DFT results

reaction H2* + I* → HI* + H* on Al-terminated D023-ZrAl3(110) by optB88-vdW//rev-vdW-DF2 (remark: not checked against measurements) → reaction energy at infinite separation of the adsorbed species 1.41 eV
α-cristobalite SiO2(101) slab bearing 4.9 single silanols (≡Si-OH) per square nanometer of surface, band of the wag of CH2 bonded to C and N (mixed with the umbrella of CH3 bonded to C; 4 modes per cell) at the reacting site after the step O-H* + Hf(NEt2)4 → O-Hf(NEt2)3* + HNEt2, in-plane cell area of 1.6 nm² by r²SCAN+rVV10 (remark: such values missed their lab check in r2SCAN+rVV10; the product may have lower forms) → minimum harmonic wavenumber among the band's modes 1359 1/cm, ω_harm (highest mode of the band) 1401 1/cm
amorphous oxide with a metal composition of In:Ga:Zn = 10:1:1, Ga atom (bonded to 4 O; 3.82 Å from the defect) at an O vacancy with one H 2.3 Å away (charge -1; as H on metal; the missing O was bonded to 3 In; the metals nearest to the vacant site are In at 1.5 Å, In at 1.9 Å, In at 2.3 Å, In at 3.1 Å and In at 3.5 Å) by r2SCAN meta-GGA (remark: not checked against measurements; a learned potential made the glass; it may ionize in a larger cell; metals trap two of the electrons, and in HSE06 such forms are almost never as stable as charge +1; without the cell's charged background, about 0.2 eV higher per unit of positive charge; with the core hole its sign may differ) → Ga 1s binding energy shift in the initial-state approximation, relative to the Ga mean in the pristine film 0.14 eV, change in the atom's initial-state Ga 1s binding energy on introducing the defect 0.05 eV
transition state 2 for aqueous-phase rupture of the Si–N bond by H₂O with NH3 assistance in a Si(NH2)2F-N(SiH3)2 cluster representing silicon nitride, 3 further explicit waters, etchant at 1 mol/L, associative path; at this point: H transfer by ωB97M-V/SMD//B3LYP-D4 → Wiberg bond index (WBI) for the Si-N bond to the departing group 0.68, intrinsic atomic orbital partial charge on the central silicon atom 1.78 e, partial charge on the leaving nitrogen from intrinsic atomic orbital analysis -1.33 e
4H-SiC, gold at an interstitial site, 4H polytype, charge 0, spin 1/2, about C1 symmetry, nucleus: C with 4 Si at 1.79 to 1.90 Å, 1.79 Å from the atom with the most spin by HSE06 hybrid DFT (remark: this charge is never the stable one) → carbon-13 contact hyperfine coupling 29.2 MHz, b(¹³C) (where A∥ = a + 2b) 4.92 MHz, net spin within the atom's Voronoi cell 0.048 electrons, atomic s spin population ρs (PAW sphere) 0.005 electrons, p-orbital spin population in the atom's PAW sphere 0.022 electrons
cubic Sc2O3 in Ia-3, hydrogen at an interstitial site, q = -1, point group C3 by HSE06 at r²SCAN's lattice → ⟨d(H–Sc)⟩ (defect H, 3 neighbors, 80-site cell, 1 k-point) 2.085 Å
orthorhombic ZrSi2 in Cmcm, gallium impurity atoms dissolved, element-rich limits at μi = μi(pure element) or where a vacancy formation energy reaches zero, other compounds neglected by PBEsol on r²SCAN geometries (remark: the same calculation in r2SCAN missed its lab check) → equilibrium activation energy for diffusion by the Si vacancy mechanism, relative to its most stable site (Zr-rich limit) 1.29 eV, activation energy for Si-vacancy-mediated diffusion at equilibrium under Si-rich conditions, referenced to the most stable site 2.43 eV
the reaction CHOH* → CH* + OH* on Ir(111) precovered with 5.8 CH3C per nm², 1.03 nm² cell by optB88-vdW//rev-vdW-DF2 (remark: the same calculation in rev-vdW-DF2 missed its lab check on clean surfaces' barriers) → reaction barrier measured from the adsorbed reactant 0.66 eV, activation barrier for the back reaction starting from separately adsorbed products 0.80 eV, ETS(covered) − ETS(clean), both relative to the gas phase 0.32 eV
amorphous In2O3, In atom (bonded to 6 O; 3.94 Å from the defect) at an O vacancy holding two H (charge +2; as one H on metal and a hydroxyl; the missing O was bonded to 4 In; nearest metals In at 2.1 Å, In at 2.1 Å, In at 2.4 Å, In at 2.6 Å and In at 3.5 Å) by HSE06 on r²SCAN geometries (remark: such values missed their lab check, which had only other elements; a learned potential made the glass) → quadrupole coupling constant C_Q of ¹¹⁵In -124 MHz
otherwise H-saturated Si(110) surface, band of the antisymmetric deformation of SiH3 bonded to Ge (mixed with the antisymmetric deformation of SiH3 bonded to Si; 2 modes per cell) at the reacting site after the step Si2H6(g) → SiH3* + SiH3* (at two bonded surface atoms (bare Si and bare Ge)), in-plane cell area of 1.3 nm² by DFT (PBEsol) (remark: not checked against measurements; the product may have lower forms; rough, from few k-points) → sum of the two in-plane components of the infrared intensity per cell 89 km/mol
Cl diffusion along the Σ13 (510)[001] symmetric tilt grain boundary in bcc Mo by r2SCAN meta-GGA (remark: this method missed its lab check; may depend on the cell's width) → diffusion activation energy along [1-50], including any defect formation 3.33 eV, minimum activation energy over directions, referenced to bulk diffusion -1.75 eV, activation energy of the triple product sδD_gb minus that of bulk diffusion (easiest direction) -4.32 eV
solid PdCl2 in Pnnm, etch reaction PdCl2(s) + HI(g) → PdClI(g) + HCl(g) by rev-vdW-DF2//r²SCAN+rVV10 (remark: only r2SCAN+rVV10 has a lab check's verdict; another spin state is close in energy) → net reaction energy per atom removed 2.09 eV